r2SCAN+rVV10 gives the reaction P-O + CH3OH → P-OCH3 + H-O of one molecule with one P-O bond in BPSG dielectric containing three boron and two phosphorus atoms per 14 silicon atoms (represented by Si28B6P4O75) (at one 1.57 Å bond picked for a low product, with the attacked P bonded to 4 O, and the leaving O to 1 P and 1 Si at an angle of 151° to the bond, before the molecule comes) (remark: the glass is a bond-switching model) a Bader charge of the attacked P of 3.77 e and a Bader charge of the leaving O of -1.60 e.